Simulation summary

TiNiCuAl intermetallic (F4̄3m) by HSE12s => calculated VBM–CBM gap 0.00 eV
V5Pd (Cmmm), at 4.5 GPa by DFT (LDA) => calculated VBM–CBM gap 0.00 eV
HfW₂O₈ (hafnium tungsten oxide) (P3̄m1), (0001) in-plane biaxial strain of +0.8% by mBEEF => calculated VBM–CBM gap 4.10 eV
Li₄AgAu₃S₄ (lithium silver gold sulfide) (C2/m) by DFT (r2SCAN) => calculated VBM–CBM gap 1.72 eV
WAl₂ intermetallic (Cmcm), at 6 GPa by hybrid DFT (HSE06) => calculated VBM–CBM gap 0.00 eV
W₂Co₃Cu intermetallic (R3̄m) by AM05 => calculated VBM–CBM gap 0.00 eV
HfSnS₄ (hafnium tin sulfide) (I4̄) by SOGGA11-X => calculated VBM–CBM gap 4.38 eV
Ti₂WMoC₄ (titanium tungsten molybdenum carbide) (P2/m) by LAK => calculated VBM–CBM gap 0.00 eV